1. orthorhombic CaCuAl [Pnma], (100) face, film 14.0 angstroms in thickness: PBEsol vacuum work function 3.93 eV
2. ScIn6GaN8 [Pm], neutral N interstitial, 32-atom cell, from the pure elements: HSE06 formation enthalpy 2.00 eV